Calculated properties

crystal; symmetry; method; remark; result
InGa2Al3Sb6; Pmm2; DFT-PBEsol; -; "mh* (harmonic average over directions) 0.090 m0; G_Hill 28.16 GPa; Young's modulus (Voigt–Reuss–Hill average) 71.41 GPa; ν_VRH 0.268; empirically estimated Vickers hardness 4.252 GPa"
BaAlSnH; P3m1; PBEsol on HSE06 bands + SOC; -; "spherically averaged electron mobility μn (300 K) 175.3 cm² V⁻¹ s⁻¹; ab-plane electron mobility μe at room temperature 234.8 cm² V⁻¹ s⁻¹; c-axis component of the electron mobility tensor at room temperature 56.28 cm² V⁻¹ s⁻¹; isotropically averaged hole mobility (T = 300 K) 668.8 cm² V⁻¹ s⁻¹; basal-plane hole mobility at room temperature 916.6 cm² V⁻¹ s⁻¹"
Cd2Ge; Fm-3m; DFT-r2SCAN; without LO-TO splitting; highest optical phonon frequency at Γ 120 cm-1
pyrite-type magnesium peroxide; -; WC; -; average volume per atom 9.6 Å3/atom